Computed values

A Ga atom occupying an Al lattice site in CuAl2 in I4/mcm, no. 140 was studied in optB86b-vdW on r2SCAN geometries (remark: not checked against measurements), where its Ga impurity formation energy, referenced to bulk Ga and bulk Al equals 0.17 eV.

an isolated pair of neutral Ag and W atoms (lowest electronic state found, positive if the W end is positive) was studied in scalar-relativistic r2SCAN, where its dipole moment function μ(R) at R = 0.4 Å equals -0.58 D, its dipole moment function μ(R) at R = 0.45 Å equals 0.84 D, its dipole moment function μ(R) at R = 0.5 Å equals 1.60 D, its dipole moment function μ(R) at R = 0.6 Å equals -0.29 D, its dipole moment function μ(R) at R = 0.7 Å equals 2.46 D and its dipole moment function μ(R) at R = 0.8 Å equals 3.02 D.

SiHF3 adsorbed on the Si-terminated CoSi2(111) surface was studied in optB88-vdW//rev-vdW-DF2 (remark: the same calculation in rev-vdW-DF2 missed its lab check), where its chemisorption or physisorption energy (negative if bound) equals -0.27 eV and its ΔE_form with HF, SiH4 and H2 gases as the energy reference equals -4.34 eV.

the conversion of adsorbed TiF4 and adsorbed AlCl3 into adsorbed AlCl3F and adsorbed TiF3 on Al-terminated Al3Ti(110) was studied in harmonic transition-state theory on rev-vdW-DF2 (remark: this method missed its lab check on barriers), where its log10 k_fwd (s⁻¹ per site, unit coverages) at 200 °C equals 2.7, its log10 k_fwd (s⁻¹ per site, unit coverages) at 300 °C equals 4.5, its log10 k_fwd (s⁻¹ per site, unit coverages) at 400 °C equals 5.7 and its log10 kb (s⁻¹ per site, unit coverages) at 300 °C equals 12.0.

polar orthorhombic (Pca21) HfO2 with Y on 6.25% of the cation sites and compensating vacancies on 1.56% of the O sites ((001) film at -1% biaxial strain, one quasi-random Hf30Y2O63 cell) was studied in LDA (remark: not checked against measurements), where its unit-cell dimension a equals 5.142 angstrom, its b lattice parameter equals 4.943 angstrom and its cell length c equals 5.062 angstrom.

A Si atom (bonded to 2 O at 1.62 to 1.85 Å and 2 Si at 2.34 to 2.38 Å; 4.3 Å from the defect's centre; 0.8 Å into the Si from the interface) at a Si vacancy (charge +1; spin moment 1 μB; 0.6 Å into the Si from the interface) in a stack of SiO2-covered Si(001) (model #3) was studied in HSE06 ΔSCF (remark: atoms' shifts narrowly missed their lab check; one small model of the interface; the mean of any spin-split line; includes a wider rearrangement of the stack; atoms move off their sites; not converged with the cell's size; the frozen core made Si's shifts 12% too large in test molecules), where its BE(Si 2p) − mean BE(Si 2p inside defect-free Si) equals 2.74 eV.

the reaction Mo(CH3C(CH2)(CH3)N)((CH3)3CN)* → Mo((CH3)3CN)* + CH3C(CH2)(CH3)N* on Mo(110) was studied in optB88-vdW//rev-vdW-DF2 (remark: this method puts whole depositions too far uphill; a ligand is bound by another atom than usual; a bond is so stretched that an adsorbate may be little more than its pieces), where its energy of reaction with all species adsorbed separately equals 0.07 eV.

one Fe atom on free-standing monolayer 1H-WS2 with two neighbouring S vacancies in the upper face (at the transition state for passing through) was studied in r2SCAN+rVV10, where its deformation energy of the sheet equals 5.06 eV.

Within HSE06 on r2SCAN geometries, an O atom (neighbours Ga at 1.85 Å (which has 4 O), In at 2.12 Å (5 O), In at 2.19 Å (4 O); 3.22 Å from the defect) at an O vacancy (charge +1; the missing O was bonded to 1 In and 3 Zn; nearest metals Zn at 1.9 Å, Zn at 2.0 Å, In at 2.2 Å, Zn at 2.4 Å and Ga at 3.4 Å) in am-InGaZnO4 (remark: not checked against measurements; a learned potential made the glass; it may ionize in a larger cell; this form is never the stable one in HSE06) is found to have a ¹⁷O Fermi contact term of -113 MHz, a ¹⁷O hyperfine tensor eigenvalue closest to zero of -105 MHz, a ¹⁷O hyperfine coupling Ayy (intermediate-magnitude principal value) of -105 MHz and a ¹⁷O HFC tensor principal value of greatest magnitude of -129 MHz.

Within ωB97M-V//ωB97X-D3(BJ), gaseous Ti(OtBu)2 (name: bis(tert-butoxo)titanium) is found to have a contribution of titanium 4s atomic orbitals to the molecular orbital holding the excess electron in the relaxed anion of 59 %, a contribution of titanium 3d atomic orbitals to the molecular orbital holding the excess electron in the relaxed anion of 32 %, an excess-electron orbital weight outside the occupied free-atom shells (relaxed anion) of 6 % and a root-mean-square (RMS) radius of the orbital occupied by the extra electron in the geometry-optimized anion of 2.4 angstrom.

Zr on Mo's site in free-standing monolayer 2H-MoSe2 was studied in dielectric-dependent range-separated hybrid r2SCAN, where its ground-state charge for electron chemical potential at midgap equals -1 e, its highest accessible stable charge state q equals 1 e and its smallest stable q (signed) equals -2 e.

The reaction O-H* + Hf(NMe2)4 → O-Hf(NMe2)3* + HNMe2 (Hf(NMe2)4 = tetrakis(dimethylamido)hafnium) at a full inhibitor layer of HCOOH (bound by HCOOH + OH* → CHO2* + H2O; 4.1 per nm²), less one molecule per cell, on amorphous SiO2 with 4.1 OH per nm² (1.45 nm² cell, gas at 10 Pa) was studied in transition-state theory on rev-vdW-DF2//r2SCAN+rVV10 (remark: not checked against measurements; from a constrained structure, not a true saddle; one patch of a glass that a learned potential made; the slab has a lower form; with estimated vibrations), where its log10 of the net rate per site in s⁻¹ at 150 °C, ignoring competing reactions equals 3.0, its log10 of the net rate per site in s⁻¹ at 250 °C, ignoring competing reactions equals 1.4 and its log10 of the net rate per site in s⁻¹ at 350 °C, ignoring competing reactions equals 0.4.

Within RPBE on r2SCAN geometries, vacancy-mediated Rh self-diffusion in Rh in Fm-3m, no. 225 (native-atom diffusion, not impurity diffusion) (remark: not checked against measurements) is found to have an activation energy for migration in three dimensions of 1.73 eV.

A P atom occupying an O lattice site in wurtzite BeO (uncharged, spin moment 1 μB per defect, 1e20 defects per cm³, 300 K, single-mode relaxation time approximation) was studied in HSE06 (partly with r2SCAN force constants) + T-matrix and Boltzmann transport (remark: the same calculation in r2SCAN missed its lab check; leaves out scattering by the defect's spin or reorientation; the change in the bonds probably reaches beyond the atoms calculated; from a small supercell, whose images affect the defect strongly), where its phonon frequency f_50 at 50% of the accumulated κph equals 9.3 THz and its MFP below which phonons contribute 50% of the lattice thermal conductivity equals 45 nm.

A Ga atom (neighbours O at 1.84, 1.88 and 1.89 Å; H at 1.64 Å; nearest metal Zn at 3.08 Å; 1.64 Å from the defect) at an O vacancy holding one H (charge +1; as H on metal; the missing O was bonded to 1 In, 1 Ga and 1 Zn; nearest metals Ga at 1.8 Å, Zn at 2.0 Å, In at 2.5 Å, Zn at 3.3 Å and In at 3.8 Å) in amorphous InGaZnO_x (In/Ga/Zn molar ratio 5/1/6) was studied in HSE06 on r2SCAN geometries (remark: such values missed their lab check; a learned potential made the glass; the sign means little, as η is near 1), where its ⁷¹Ga quadrupolar coupling constant C_Q equals -17.5 MHz and its asymmetry parameter η of the electric field gradient tensor equals 0.94.

A H interstitial neighboring a H interstitial in AlN (ground-state structure at each charge state q) was studied in r2SCAN (remark: not checked against measurements), where its relaxation volume of the defect with charge 0 equals 4.7 Å³, its strain derivative of the formation energy in charge state 0 under tensile biaxial strain in the (001) plane equals -83 meV/% and its strain coefficient of the formation energy for uniaxial stress along [100], tension positive, charge state q = 0 equals -30 meV/%.

Within harmonic transition-state theory on optB88-vdW//rev-vdW-DF2, the reaction HCO* → CO* + H* on Mo/N-terminated β-Mo2N(001) (remark: the same calculation in rev-vdW-DF2 missed its lab check on barriers) is found to have a lg(k_fwd/s⁻¹) at 200 °C of 9.8, a lg(k_fwd/s⁻¹) at 300 °C of 10.4, a lg(k_fwd/s⁻¹) at 400 °C of 10.8 and a log10 kb (s⁻¹ per site, unit coverages) at 300 °C of 8.0.

AuAl in P21/m, no. 11 (unit cell angle β = 92°) was studied in PBEsol + defect scattering theory (remark: not checked against measurements; this defect holds the excess only below a site fraction of about 8e-07 at 400 °C), where its ρ0 per at.% excess Au (dilute limit, Al vacancy on the 2e Al site, nearest Au neighbor at 2.59 Å) equals 21.8 uOhm cm.

Within optB88-vdW//rev-vdW-DF2, atomic O adlayer on Si-terminated TaSi2(10-12) (cell cross-section 1.53 nm^2) (remark: not checked against measurements; the surface itself rearranges; lies above a mixture of thinner and denser layers in rev-vdW-DF2) is found to have a mean reaction energy per adsorbate for forming the adlayer from O2(g), at 5.9 nm⁻² of -3.89 eV, a mean reaction energy per adsorbate for forming the adlayer from O2(g), at 7.9 nm⁻² of -3.86 eV, a mean reaction energy per adsorbate for forming the adlayer from O2(g), at 9.8 nm⁻² of -3.88 eV, a mean reaction energy per adsorbate for forming the adlayer from O2(g), at 11.8 nm⁻² of -3.84 eV and a mean reaction energy per adsorbate for forming the adlayer from O2(g), at 18.3 nm⁻² of -3.80 eV.

aqueous Si-O scission with the HF/H3O⁺ pair as the etchant (Si(OSiH3)3-OH cluster for SiO2) (explicit solvation by 3 extra waters, 1 molar etchant in preassociated form, associative channel) was studied in LC-ωPBE-D3(BJ)/SMD//B3LYP-D4 (remark: this method missed its lab check), where its G_rel of the reactant complex (RC) at 25 °C, with the infinitely separated reactants set to zero equals 24.8 kJ mol⁻¹, its ΔG‡(TS1) relative to separated reactants (Si–F formation + 2 H transfers, 25 °C) equals 77.4 kJ mol⁻¹, its G(first intermediate, adduct) − G(separated reactants) at 25 °C equals 53.3 kJ mol⁻¹, its G(INT2, adduct) − G(separated reactants) at 25 °C equals 39.8 kJ mol⁻¹, its TS3 free energy vs. free reactants (Si-O bond rupture, 25 °C) equals 49.6 kJ mol⁻¹ and its ΔG of the product complex vs. separated reactants (25 °C) equals 10.2 kJ mol⁻¹.

the second intermediate in the aqueous cleavage of the Si-O bond of SiF3-OSi(OH)3 (a cluster model of SiO2) by water (helped by HF) (3 further explicit waters, etchant at 1 mol/L, associative path; at this point: adduct) was studied in ωB97M-V/SMD//B3LYP-D4, where its Wiberg bond order (WBO) of the silicon–oxygen bond to the leaving group equals 0.65, its charge of the central Si in Knizia's intrinsic atomic orbital scheme equals 2.01 e and its leaving-oxygen IAO charge equals -1.02 e.

Within r2SCAN + T-matrix and Boltzmann transport, a F atom occupying a N lattice site in GaN (+2 charge state, excluding phonon scattering by free carriers, isotropic average) (remark: this method missed its lab check on dopants that give free carriers; the defect's scattering is probably a little low) is found to have a lattice heat conductivity for 1 × 10¹⁷ defects per cubic centimetre at 300 K of 240 W/mK, a phononic thermal conductivity at 300 K with 1 × 10¹⁸ defects per cubic centimeter of 235 W/mK, a lattice thermal conductivity at 300 K for a defect concentration of 1 × 10¹⁹ cm⁻³ of 202 W/mK, a κph (T = 300 K, N_def = 1 × 10²⁰ cm⁻³) of 118 W/mK and a κph (T = 300 K, n_def = 1 × 10²¹ cm⁻³) of 50.0 W/mK.

the isolated neutral Cl–Au diatomic system (pair energy minus the sum of the isolated-atom energies, lowest state found) was studied in scalar-relativistic Hartree-Fock (remark: not checked against measurements), where its potential energy of interaction with the atoms 0.3 Å apart equals 7829.1 eV, its potential energy of interaction with the atoms 0.35 Å apart equals 5268.3 eV, its potential energy of interaction with the atoms 0.4 Å apart equals 3656.4 eV, its potential energy of interaction with the atoms 0.45 Å apart equals 2589.6 eV, its potential energy of interaction with the atoms 0.5 Å apart equals 1876.9 eV and its potential energy of interaction with the atoms 0.6 Å apart equals 1055.0 eV.

wurtzite AlN alloyed with Zn and Ti at 8.33% and 8.33% of the cation sites, respectively ((0001)-oriented film at -2% biaxial strain, single Al40Zn4Ti4N48 special quasirandom structure) was studied in r2SCAN+rVV10, where its mean Al charge state from Bader partitioning, positive for electron loss equals 2.50 e, its mean Zn charge state from Bader partitioning, positive for electron loss equals 1.10 e, its mean Ti charge state from Bader partitioning, positive for electron loss equals 2.04 e and its mean N charge state from Bader partitioning, positive for electron loss equals -2.35 e.